MgCdSTe [P3m1], -0.5% uniaxial strain along [0001] by GGA-PBEsol (remark: doubtful) => ε$_{s}$ 9.4
Cd$_{2}$GeSiN$_{4}$ [I$\bar{4}$] by GAM => ε$_{s}$ 12.9
LiTaIrGa [F$\bar{4}$3m] by GGA-PBEsol => ε$_{s}$ 31.4
CaLa$_{2}$SiO$_{6}$ [R$\bar{3}$] by GGA-PBEsol => ε$_{s}$ 24.6
B3 AlP, +2.4% uniaxial strain along [111] by r²SCAN => ε$_{s}$ 9.6 [measured: unstrained AlP (zincblende, F-43m): static permittivity 9.8 (298 K)]
Zr$_{4}$Rh$_{4}$As$_{3}$P [P$\bar{4}$3m] by r²SCAN => ε$_{s}$ 21.3
Ca$_{6}$S$_{5}$Se [C2/m], at 4 GPa by GGA-PBEsol => ε$_{s}$ 10.8
RbKP2F8 [C2], on the lattice of RbKAs2F8 by r²SCAN => ε$_{s}$ 9.1
La3CuSnSe7 [P63], +2.4% biaxial strain in the (0001) plane, other dimensions held by GGA-PBEsol => ε$_{s}$ 19.5
Ba$_{2}$ZrPdO$_{6}$ [Fm$\bar{3}$m] by r2SCAN+D3(BJ) => ε$_{s}$ 22.9
Ba$_{2}$CdB$_{2}$O$_{6}$ [C2/m], +3% uniaxial strain along [010] by r²SCAN => ε$_{s}$ 13.0
Al$_{5}$AsSb$_{4}$ [I$\bar{4}$] by GGA-PBEsol => ε$_{s}$ 13.1
CsRbLi$_{2}$Zn$_{2}$O$_{4}$ [C222], +2% uniaxial strain along [001] by GGA-PBEsol => ε$_{s}$ 16.3
Na$_{2}$Al$_{2}$SSe$_{3}$ [C2] by GGA-PBEsol => ε$_{s}$ 8.4
NaAl$_{2}$BiO$_{6}$ [R3] by GGA-PBEsol (remark: doubtful) => ε$_{s}$ 12.7
BaSr$_{2}$Zn$_{3}$O$_{6}$ [C2], at 1.5 GPa by GGA-PBEsol => ε$_{s}$ 12.7
LaInSe$_{2}$ [Pmn2$_{1}$] by GGA-PBEsol => ε$_{s}$ 28.0
TeO$_{2}$ [C2], +3% biaxial strain in the (100) plane by GGA-PBEsol (remark: doubtful: it relaxed to a cell whose proportions differ from the given one's by over 8%) => ε$_{s}$ 24.1 [measured: unstrained TeO2 (P41212): static permittivity 23.4 (single crystal, 298 K)]
MgLa$_{2}$TiO$_{6}$ [C2/m], +2.4% uniaxial strain along [001], other dimensions held by GGA-PBEsol => ε$_{s}$ 42.2 [measured: unstrained La(Mg0.5Ti0.5)O3 (alloy, cubic): static permittivity 26.5]
AcBr$_{2}$I [Cmcm], +1% uniaxial strain along [010] by r²SCAN => ε$_{s}$ 10.0
wurtzite-stannite MgCu$_{2}$SiS$_{4}$, +1.5% biaxial strain in the (001) plane by r²SCAN => ε$_{s}$ 8.1
Be$_{2}$ZnCdSe$_{4}$ [I$\bar{4}$] by GGA-PBEsol => ε$_{s}$ 9.6
33R-SiC [R3m], +1% biaxial strain in the (11-20) plane, other dimensions held by GGA-PBEsol => ε$_{s}$ 10.7 [measured: unstrained SiC (3C and 6H): static permittivity 9.7]
Na$_{4}$H$_{2}$O$_{2}$BrCl [Pm] by r²SCAN => ε$_{s}$ 6.5
CaCdV2O7 [C2] by GGA-PBEsol => ε$_{s}$ 11.0
LT-ZrMo$_{2}$O$_{8}$, -0.8% biaxial strain in the (001) plane by r²SCAN => ε$_{s}$ 11.8
NaH [P6$_{3}$/mmc] by r²SCAN => ε$_{s}$ 9.2
CdAu$_{2}$GeS$_{2}$Se$_{2}$ [C2] by GGA-PBEsol (remark: doubtful) => ε$_{s}$ 10.1
Rb2TeCl4I2 [I4/m] by r²SCAN => ε$_{s}$ 7.3
BeCd$_{2}$HgTe$_{4}$ [I$\bar{4}$2m] by GGA-PBEsol (remark: doubtful) => ε$_{s}$ 14.0
FrScO2 [P63/mmc] by GGA-PBEsol => ε$_{s}$ 33.5
FrBrCl [C2/m], at 4 GPa by r²SCAN => ε$_{s}$ 8.1